DFT results

1. Nb2VMo5 (I4/mmm): DFT (PBEsol) formation energy from the elements -0.09 eV per atom
2. Sb16Te5Se (P2/m): rev-vdW-DF2 formation energy from the elements -0.07 eV per atom
3. Ti2TaAlC2 (P-3m1): SCAN (remark: doubtful: it includes the strain energy of another functional's geometry) formation energy from the elements -0.84 eV per atom
4. K3Ag3As2 (R-3m): TM formation energy from the elements -0.32 eV per atom
5. Sn3P4 (R-3m): DFT (PBEsol) formation energy from the elements 0.03 eV per atom
6. Zr2Ta3Fe (R-3m): HSE06 hybrid DFT (remark: doubtful: it includes the strain energy of another functional's geometry) formation energy from the elements 0.09 eV per atom
7. Mn6Fe2Co3Ge (Amm2): optPBE-vdW (remark: doubtful: it includes the strain energy of another functional's geometry) formation energy from the elements 0.02 eV per atom
8. Hf3Zr5O4 (Imm2): r2SCAN meta-GGA formation energy from the elements -1.88 eV per atom
9. Hf2AsP (R-3m): DFT (PBEsol) formation energy from the elements -1.17 eV per atom
10. W4SnS10 (Cm): rVV10 formation energy from the elements -0.69 eV per atom
11. NiAl4 (I4/mmm): DFT (PBEsol) formation energy from the elements -0.27 eV per atom
12. Ti2CoGa (P4/mmm): r2SCAN+rVV10 formation energy from the elements -0.37 eV per atom
13. Cs2SnCl4I2 (I4/mmm): DFT (PBEsol) formation energy from the elements -1.42 eV per atom
14. Cu2HgGeTe2S2 (Fmm2): DFT (PBEsol) formation energy from the elements -0.18 eV per atom
15. Heusler TaNi2Al: r2SCAN+rVV10 formation energy from the elements -0.47 eV per atom
16. Ti6InSb2 (P-62m): DFT (PBEsol) formation energy from the elements -0.34 eV per atom
17. CdSr4O5 (C2/m): PBEsol+D3 (remark: doubtful: it includes the strain energy of another functional's geometry) formation energy from the elements -2.66 eV per atom
18. Hf3Cr3AsP2 (P-62m): r2SCAN meta-GGA formation energy from the elements -0.75 eV per atom
19. GaAl2BN4 (I-4): HSE06 hybrid DFT (remark: doubtful: it includes the strain energy of another functional's geometry) formation energy from the elements -1.02 eV per atom
20. Mn2Ni2PdCu (I4/mmm): N12 (remark: doubtful: it includes the strain energy of another functional's geometry) formation energy from the elements 0.02 eV per atom
21. SrPbSe2 (P4/mmm): PET-MAD-S 1.6 (machine-learned potential) formation energy from the elements -1.55 eV per atom
22. HfTaS2Se2 (Cm): r2SCAN+D3(BJ) formation energy from the elements -1.37 eV per atom
23. Mn3Fe6Si2Ge (Immm): DFT (PBEsol) formation energy from the elements -0.33 eV per atom
24. Y3AlInN5 (Imm2): DFT (PBEsol) formation energy from the elements -1.17 eV per atom